{"formula": "Ca₃Ag₂Zn", "sg": "P2/m", "xc": "DFT-PBEsol", "volume [Å³ per atom]": 23.9}
{"formula": "VRu2Zn", "sg": "P4/mmm", "case": "at 12 GPa", "xc": "DFT-r2SCAN", "lowest optical phonon at the zone centre (negative if imaginary) [cm⁻¹]": 116.8}
{"formula": "yttrium sesquiselenide", "sg": "R-3c", "xc": "MACE-MPA-0+D3(BJ) (machine-learned potential)", "shear modulus (Hill average) [GPa]": 20.22, "Young's modulus (Hill average) [GPa]": 54.48, "elastic constant C11 [GPa]": 81.38, "elastic constant C12 [GPa]": 49.46, "elastic constant C13 [GPa]": 46.40, "elastic constant C33 [GPa]": 87.85}
{"formula": "Cd₃ZnTe₃S", "sg": "Pmm2", "xc": "DFT-HSE06", "highest zone-centre vibration of the computed cell [cm⁻¹]": 255.5, "energy of mixing from Cd3ZnS4 and Cd3ZnTe4 in the Pmm2 structure [meV/atom]": 37.57}
{"formula": "CsSrH2F", "sg": "P4/mmm", "xc": "OFR2", "calculated band gap [eV]": 2.88}
{"formula": "Cd₂Ge₂P₃As", "sg": "C2", "xc": "DFT (LDA)", "electron effective mass [electron masses]": 0.04}
{"formula": "CaSnO3", "sg": "R-3", "case": "-1% uniaxial strain along [11-20]", "xc": "CAM-B3LYP", "calculated smallest direct gap [eV]": 8.260, "energy relative to the unstrained cell [meV/atom]": 0.766, "uniaxial stress, positive in tension [GPa]": -1.830}
{"formula": "KLuO2", "sg": "P63/mmc", "xc": "r2SCAN+D3(BJ)-ATM", "lowest optical phonon at the zone centre (negative if imaginary) [cm⁻¹]": 43.41, "mean electronic relative permittivity": 3.441, "long-wavelength refractive index (mean over directions)": 1.855, "birefringence (extraordinary less ordinary index)": -0.140}
{"formula": "BaCaBiAsO₆", "sg": "R3", "xc": "MACE-MPA-0+D3(BJ) (machine-learned potential)", "elastic constant C44 [GPa]": 46.40, "Poisson's ratio (Hill average)": 0.309, "longitudinal speed of sound in a polycrystal [km/s]": 5.462, "transverse speed of sound in a polycrystal [km/s]": 2.871, "elastic Debye temperature [K]": 396.1}
{"formula": "Rh₅Mg", "sg": "Cmmm", "xc": "SCAN+rVV10", "remark": "doubtful: it includes the strain energy of another functional's geometry", "formation energy [eV per atom]": -0.14}
{"formula": "SrAu2GaSn", "sg": "Imm2", "xc": "OFR2", "volume [Å³ per atom]": 22.5}
{"formula": "RbAgInF₆", "sg": "C2", "xc": "PET-MAD-S 1.6 (machine-learned potential)", "formation energy [eV per atom]": -2.33}
{"formula": "rock-salt zirconium mononitride", "case": "ε_biax = -2.4% in the (111) plane", "xc": "AM05", "lowest optical phonon at the zone centre (negative if imaginary) [cm⁻¹]": 520.1}
{"formula": "CaAuLi", "sg": "Cm", "xc": "DFT-r2SCAN", "volume [Å³ per atom]": 21.9}
{"formula": "CoPtAl₅", "sg": "Cm", "case": "using the CoNiAl₅ cell parameters", "xc": "HISS+SOC", "calculated band gap [eV]": 0.00}
{"formula": "zincblende magnesium selenide", "case": "ε_biax = +1.5% in the (001) plane", "xc": "DFT-PBEsol", "static dielectric constant": 7.3}
{"formula": "YIr₂B₂C", "sg": "I4/mmm", "xc": "r2SCAN-L", "density of states within about 0.2 eV of the Fermi level [states/eV per atom]": 0.334}
{"formula": "Ag₂HgBr₂I₂", "sg": "P1", "case": "ε_biax = +0.75% in the (010) plane", "xc": "DFT-r2SCAN", "remark": "without LO-TO splitting", "highest zone-center phonon [cm⁻¹]": 142}
{"formula": "SrAl₂Se₄", "sg": "P4/nbm", "xc": "mTASK", "electron effective mass [electron masses]": 0.40}
{"formula": "La₂PtRhP₂", "sg": "P-6m2", "xc": "MS2", "volume [Å³ per atom]": 20.5}
{"formula": "InAl3P2As2", "sg": "R3m", "case": "at 2 GPa", "xc": "DFT-r2SCAN", "volume [Å³ per atom]": 22.4}
{"formula": "Sb₂SnSe₅", "sg": "P1", "case": "ε_biax = -0.8% in the (001) plane", "xc": "SevenNet-l3i5+D3(BJ) (machine-learned potential)", "lowest optical phonon at the zone centre (negative if imaginary) [cm⁻¹]": 20.61}
{"formula": "Zr₃PdPt₂Zn₃In₃", "sg": "Imm2", "case": "at a pressure of 10 GPa", "xc": "DFT-HSE06", "density of states within about 0.4 eV of the Fermi level [states/eV per atom]": 0.290}
{"formula": "Sb₅AlN₃P₃", "sg": "P3m1", "xc": "DFT (LDA)", "remark": "doubtful: it includes the strain energy of another functional's geometry", "formation energy [eV per atom]": 0.22}
{"formula": "Cd₂MgZn₃Se₆", "sg": "P1", "xc": "DFT (LDA)", "electron effective mass [electron masses]": 0.09}
{"formula": "HfTi₂O", "sg": "Cmmm", "xc": "DFT-HSE06", "remark": "doubtful: it includes the strain energy of another functional's geometry", "formation energy [eV per atom]": -1.52}
{"formula": "PtAu₃", "sg": "C2/m", "xc": "HISS", "density of states within about 0.2 eV of the Fermi level [states/eV per atom]": 0.270, "mean Fermi velocity [10⁵ m/s]": 10.55}
{"formula": "NbCd₂Ag", "sg": "P4/mmm", "xc": "WC", "volume [Å³ per atom]": 18.3}
{"formula": "VGeO₄", "sg": "I-4", "case": "uniaxial ε_[001] = -3%, ε_⊥ = 0", "xc": "HISS", "magnetic moment [μB per atom]": 0.17}
{"formula": "Ga₆P₄AsSb", "sg": "P3m1", "xc": "DFT-HSE06", "calculated band gap [eV]": 0.31}
{"formula": "CdZn3Te2Se2", "sg": "Amm2", "xc": "DFT-PBEsol", "hole mass (harmonic mean over directions) [m_e]": 0.180, "shear modulus (Hill average) [GPa]": 21.95, "Young's modulus (Hill average) [GPa]": 57.88, "highest zone-centre vibration of the computed cell [cm⁻¹]": 192.7, "Poisson's ratio (Hill average)": 0.319, "longitudinal speed of sound in a polycrystal [km/s]": 3.818}
{"formula": "Sn3N4", "sg": "R-3m", "xc": "DFT (LDA)", "volume [Å³ per atom]": 12.6}